Compound & Space group & System & Functional & Result & experimental value \\
\hline
ordered MoS$_{1.5}$Se$_{0.5}$ & P3m1 & +1.2% uniaxial strain along [1-100] & PBE+D3(BJ) & cell parameter a 3.206 Å; length of lattice vector c 12.21 Å; calculated density 5.650 g/cc; mean nearest-neighbour distance 2.421 Å; minimum first-shell distance around S 2.397 Å; maximum distance from S to its first-shell neighbors 2.417 Å & - \\
In$_{2}$Ga$_{2}$P$_{3}$As & R3m & +3% biaxial strain in the (0001) plane & PBEsol & cell parameter a 4.153 Å; length of lattice vector c 39.19 Å; calculated density 4.571 g/cc; mean nearest-neighbour distance 2.458 Å; minimum first-shell distance around As 2.443 Å; maximum distance from As to its first-shell neighbors 2.586 Å & - \\
Sn2GeSi7 & R3m & +1.5% biaxial strain in the (0001) plane & r2SCAN & cell parameter a 4.080 Å; length of lattice vector c 49.10 Å; calculated density 3.565 g/cc; mean nearest-neighbour distance 2.411 Å; minimum first-shell distance around Ge 2.471 Å; maximum distance from Ge to its first-shell neighbors 2.649 Å & - \\
ordered CdS$_{0.75}$Te$_{0.25}$ & Amm2 & +3% biaxial strain in the (010) plane & PBE & cell parameter a 4.448 Å; unit-cell edge length b 8.426 Å; length of lattice vector c 12.56 Å; calculated density 4.751 g/cc; mean nearest-neighbour distance 2.628 Å; minimum first-shell distance around S 2.569 Å & - \\
ScGaZnO4 & R3m & -3% uniaxial strain along [11-20] & PBE & cell parameter a 3.316 Å; length of lattice vector c 26.08 Å; calculated density 5.001 g/cc; mean nearest-neighbour distance 1.984 Å; minimum first-shell distance around Zn 1.980 Å; maximum distance from Zn to its first-shell neighbors 2.008 Å & - \\
Rb4PdPtC4 & C2/m & - & PBEsol & cell parameter a 13.93 Å; unit-cell edge length b 5.330 Å; length of lattice vector c 9.230 Å; calculated density 4.474 g/cc; mean nearest-neighbour distance 2.150 Å; conventional unit cell angle β 131.5 deg & - \\
Mo2N & R-3m & - & PBEsol & cell parameter a 2.872 Å; length of lattice vector c 14.77 Å; calculated density 9.727 g/cc; mean nearest-neighbour distance 2.126 Å; minimum first-shell distance around Mo 2.126 Å; maximum distance from Mo to its first-shell neighbors 2.126 Å & Mo2N (cubic, Fm-3m): density = 9.46 g/cm³ (298 K) \\
ordered Zr$_{0.5}$Ti$_{0.5}$H$_{2}$ & C2/m & -2% biaxial strain in the (001) plane & PBE & cell parameter a 5.402 Å; unit-cell edge length b 3.311 Å; length of lattice vector c 5.706 Å; calculated density 4.840 g/cc; mean nearest-neighbour distance 1.949 Å; minimum first-shell distance around Zr 2.032 Å & - \\
Nd$_{2}$Mn$_{2}$In & P4/mbm & - & PBE & cell parameter a 7.559 Å; length of lattice vector c 4.159 Å & - \\
YScSi$_{2}$O$_{7}$ & C2 & +1.5% biaxial strain in the (001) plane & PBE & cell parameter a 6.851 Å; unit-cell edge length b 8.908 Å; length of lattice vector c 4.670 Å; calculated density 3.603 g/cc; mean nearest-neighbour distance 1.746 Å; minimum first-shell distance around Sc 2.144 Å & - \\
Mg$_{2}$CdZn$_{2}$O$_{5}$ & R3m & - & PBE & cell parameter a 3.323 Å; length of lattice vector c 41.25 Å; calculated density 4.694 g/cc; mean nearest-neighbour distance 2.008 Å; minimum first-shell distance around Cd 2.178 Å; maximum distance from Cd to its first-shell neighbors 2.234 Å & - \\
Si$_{8}$CGe$_{7}$ & Amm2 & - & r2SCAN & cell parameter a 3.821 Å; unit-cell edge length b 15.24 Å; length of lattice vector c 10.79 Å; calculated density 3.939 g/cc; mean nearest-neighbour distance 2.270 Å; minimum first-shell distance around Si 1.944 Å & - \\
Hg4Sn2S5Te & P3m1 & at 0.5 GPa & r2SCAN & cell parameter a 4.037 Å; length of lattice vector c 19.50 Å; calculated density 8.007 g/cc; mean nearest-neighbour distance 2.804 Å; minimum first-shell distance around Sn 2.801 Å; maximum distance from Sn to its first-shell neighbors 3.014 Å & - \\
α-Ta & - & at 2 GPa & PBEsol & cell parameter a 3.273 Å; calculated density 17.14 g/cc; mean nearest-neighbour distance 2.834 Å; minimum first-shell distance around Ta 2.834 Å; maximum distance from Ta to its first-shell neighbors 2.834 Å; volume change -0.954 % & Ta (Im-3m) at ambient pressure: density = 16.654 g/cm³ (at STP); Ta (bcc, Im-3m) at ambient pressure: a = 3.298 Å (298 K, X-ray diffraction) \\
ordered Sn$_{0.5}$Si$_{0.5}$O$_{2}$ & P2$_{1}$ & - & PBEsol & cell parameter a 5.256 Å; unit-cell edge length b 8.854 Å; length of lattice vector c 5.290 Å; calculated density 3.246 g/cc; mean nearest-neighbour distance 1.677 Å; conventional unit cell angle β 118.8 deg & - \\
NbAlCr$_{2}$Se$_{6}$ & #146 & under biaxial strain of -0.75% in the (0001) plane & PBEsol & cell parameter a 6.308 Å; length of lattice vector c 16.94 Å; calculated density 5.955 g/cc; mean nearest-neighbour distance 2.489 Å; minimum first-shell distance around Se 2.468 Å; maximum distance from Se to its first-shell neighbors 2.630 Å & - \\
Pb$_{2}$P$_{2}$O$_{7}$ & P2$_{1}$/c & +3% biaxial strain in the (001) plane & PBEsol & cell parameter a 5.273 Å; unit-cell edge length b 10.47 Å; length of lattice vector c 7.149 Å; calculated density 5.415 g/cc; mean nearest-neighbour distance 1.666 Å; minimum first-shell distance around P 1.517 Å & unstrained Pb2P2O7 (P-1): density = 6.52 g/cm³ \\
SnWO5 & I4mm & at 2 GPa & PBEsol & cell parameter a 5.274 Å; length of lattice vector c 9.160 Å; calculated density 4.986 g/cc; mean nearest-neighbour distance 1.846 Å; minimum first-shell distance around Sn 1.969 Å; maximum distance from Sn to its first-shell neighbors 1.988 Å & - \\
AlB7N8 & P-6m2 & - & PBE+D3(BJ) & cell parameter a 2.611 Å; length of lattice vector c 26.26 Å; calculated density 2.299 g/cc; mean nearest-neighbour distance 1.508 Å & - \\
La4Zr3O12 & R-3 & - & PBE & cell parameter a 5.858 Å; length of lattice vector c 26.95 Å; calculated density 6.353 g/cc; mean nearest-neighbour distance 2.158 Å; minimum first-shell distance around O 2.066 Å; maximum distance from O to its first-shell neighbors 2.432 Å & - \\
ordered Zr$_{0.5}$Ti$_{0.5}$N & R$\bar{3}$m & - & PBEsol & cell parameter a 3.108 Å; length of lattice vector c 15.16 Å; calculated density 6.562 g/cc; mean nearest-neighbour distance 2.171 Å; minimum first-shell distance around Zr 2.246 Å; maximum distance from Zr to its first-shell neighbors 2.246 Å & - \\
Li$_{4}$AgF$_{5}$ & C2/m & +1.5% biaxial strain in the (001) plane & PBEsol & cell parameter a 9.703 Å; unit-cell edge length b 2.876 Å; length of lattice vector c 7.926 Å; calculated density 3.879 g/cc; mean nearest-neighbour distance 2.008 Å; minimum first-shell distance around Li 1.923 Å & - \\
ordered Ta$_{1.5}$Nb$_{0.5}$O$_{5}$ & Pm & at 10 GPa & PBEsol & cell parameter a 3.831 Å; unit-cell edge length b 3.778 Å; length of lattice vector c 12.78 Å; calculated density 7.142 g/cc; mean nearest-neighbour distance 1.881 Å; minimum first-shell distance around O 1.800 Å & - \\
LaLuAl$_{2}$O$_{6}$ & R32 & -1% uniaxial strain along [0001] & PBEsol & cell parameter a 5.307 Å; length of lattice vector c 12.70 Å; calculated density 7.463 g/cc; mean nearest-neighbour distance 1.974 Å; minimum first-shell distance around Lu 2.229 Å; maximum distance from Lu to its first-shell neighbors 2.229 Å & - \\